[DD-PBE0] interstitial O2 in low-density a-InGaZnO4 (5.53 g/cm³), site: beside a void, form at q = 0: triplet O2, metal bonds: none on either O (remark: a learned potential made the glass; not checked against measurements, and a related check on crystals missed; one site in one model): trap depth Ec − Et (2-/0) = 0.43 eV, trap depth Ec − Et (-/0) = 0.61 eV, trap depth Ec − Et (2-/-) = 0.25 eV